Simulation summary

## tetragonal Gd2Fe3Si5 in P4/mnc, No. 128
r2SCAN meta-GGA results
largest spin moment within a sphere: 7.05 μB
best other order less best altermagnet: -1.4 meV per magnetic atom

## tetragonal Li7CrN4 in P42/nmc, No. 137
HSE06 hybrid DFT results
sizes of the largest moments within atomic spheres (Cr): 0.81 μB

## rhombohedral MnFe6Co in R-3m, No. 166
r2SCAN meta-GGA results
bulk modulus: 166 GPa

## trigonal Li6HfTi2N6 in P-3, No. 147
r2SCAN meta-GGA results
electron mass (in the ab plane): 0.73 m_e
electron mass (along c): 6.8 m_e